First-principles data

We ran LAK on r²SCAN geometries on a Zn atom (neighbours O at 1.91, 1.94, 2.21 and 2.21 Å; nearest metal Zn at 2.81 Å; 2.09 Å from the defect) at an O vacancy (charge +1; the missing O was bonded to 4 Zn; nearest metals Zn at 2.0 Å, Zn at 2.0 Å, Zn at 2.1 Å, Zn at 2.2 Å and Zn at 2.8 Å) in amorphous Ga-Zn-O with Ga:Zn = 1:5 (remark: not checked against measurements; a learned potential made the glass; it may ionize in a larger cell; the isotropic part lacks core polarization; this form is never the stable one in HSE06) and found that its isotropic ⁶⁷Zn hyperfine coupling is 93.0 MHz, its principal ⁶⁷Zn hyperfine value (smallest in size) is 86.0 MHz, its principal ⁶⁷Zn hyperfine value (middle in size) is 91.0 MHz and its principal ⁶⁷Zn hyperfine value (largest in size) is 103 MHz.
We ran HSE06-D3(BJ)//r²SCAN+rVV10 on the etch step (*O)2Si(OH)2 + HI(g) → (*O)2SiI(OH) + H2O(g) (HI replacing OH) on hydroxylated α-quartz SiO2(0001) with 9.7 geminal silanols per nm² (1.44 nm² cell) (remark: not checked against measurements) and found that its adsorption energy before reaction (negative if bound) is -0.28 eV, its reaction energy (from the separated reactants to the separated products) is 0.56 eV, its reaction energy (from the separated reactants to the adsorbed products, before desorption) is 0.02 eV and its desorption energy of the gaseous product is 0.54 eV.
We ran rev-vdW-DF2 on an adatom of Bi on free-standing monolayer 1T-PtSe2 (remark: depends on the cell's size; not checked against measurements) and found that its binding energy of the free neutral atom to the sheet (positive if bound) is 1.35 eV.
When CH3C(CH2)C(CH3)CH3 adsorbed on the Ru(10-11) surface is calculated with optB88-vdW//rev-vdW-DF2 (remark: the same calculation in rev-vdW-DF2 missed its lab check), the formation energy (against CH4(g) and H2(g)) is 3.14 eV.